According to HSE06, Co3Al in Fm-3m has a cell volume per atom of 12 Å³ per atom.
In experiments on KTa0.5Nb0.5O3 (alloy), the band gap is 3.6 eV. According to AM05, ordered KTa0.5Nb0.5O3 in Imm2 has a calculated VBM–CBM gap of 2.1 eV.
According to HSE06, MoPdNi2Ge2 in P4mm has a cell volume per atom of 13 Å³ per atom.
According to HSE06, AgSn2 in Fm-3m (biaxial ε_∥ = -0.8%, (111) plane) (remark: without LO-TO splitting) has a highest Γ-point phonon frequency of 118 1/cm.
According to r2SCAN, YLu3B4 in Cm has a cell volume per atom of 17 Å³ per atom.
When unstrained GaN (wurtzite, P63mc) is measured, the electronic permittivity is 5.2 (averaged over three Cartesian directions) and the refractive index is 2.4 (at 555 nm, 300 K). According to r2SCAN, wurtzite GaN in P63mc (+2% biaxial strain in the (10-10) plane) has a lowest optical-branch frequency at the BZ center (negative for an imaginary mode) of 141.5 1/cm, an average electronic part of the relative permittivity of 5.582 and an orientationally averaged refractive index in the long-wavelength limit of 2.362.
At the HISS level, PbSn3Te3Se in Amm2 shows a cell volume per atom of 32 Å³ per atom.
At the PET-OMAD-S (machine-learned potential) level, Cs2NaInCl6 in Fm-3m shows a cell volume per atom of 29 Å³ per atom.
At the r²SCAN0 level, CsHS in P2_1/m shows a calculated E_g^dir of 5.195 eV.
According to Stillinger-Weber (force field), ordered Cd0.2Hg0.4Zn0.4S in R3m has a cell volume per atom of 23 Å³ per atom.
In the lab, unstrained BaTiO3 (tetragonal, P4mm) shows a band gap of 3.3 eV. At the LMBJ level, rhombohedral BaTiO3 in R3m (biaxial ε_∥ = +0.8%, (0001) plane) shows a calculated VBM–CBM gap of 3.4 eV.
At the r²SCAN+SOC level, Bi4S5Te in C2/m shows a cell volume per atom of 32 Å³ per atom.